Computed values

## Hg3S2Se [P6_3mc, #186], +2% (0001) biaxial strain
HSE06 results
strain energy Es: 6.746 meV/atom
average in-plane normal stress (+ tensile, − compressive): 1.864 GPa

## Ga2SnTe [I-42d, #122], uniaxial [100] strain of +3%
vdW-DF2 results
strain energy Es: 2.786 meV/atom
σ (uniaxial, tension positive): 0.890 GPa

## rutile VO2 [P42/mnm], +0.75% shear strain between [110] and [001]
MACE-MPA-0 (machine-learned potential) results
strain energy Es: 0.155 meV/atom
τ: 0.640 GPa

## ordered MgSe0.125Te0.875 [Fmm2, #42], +1.5% (100) biaxial strain
PET-OMat-S (machine-learned potential) results
strain energy Es: 2.695 meV/atom
average in-plane normal stress (+ tensile, − compressive): 0.852 GPa